Simulation summary

α-cristobalite SiO2(101) with 4.9 single silanols per nm², band of the Si-O stretch of OH bonded to Si (mixed with the motion of the slab's own bonds; bend of OH bonded to Si; 7 modes per cell) at the reacting site before the step Hf-O-H* + ZrCl4 → Hf-O-ZrCl3* + HCl (earlier: HfCl4 binds at O-H and loses Cl as HCl, then H2O replaces the grafted group's Cl with OH, releasing HCl (three times)), 1.6 nm² cell by PBEsol (remark: such values missed their lab check in r2SCAN+rVV10) => harmonic band position averaged over modes with intensities as weights 926 1/cm